DFT results

The Li interstitial (Li$_{\mathrm{i}}$) in cubic Mg$_2$Ge was studied in HSE06, where its ε(1+/0) − E$_v$ equals 0.51 eV and its E$_c$ − ε(1+/0) equals 0.00 eV.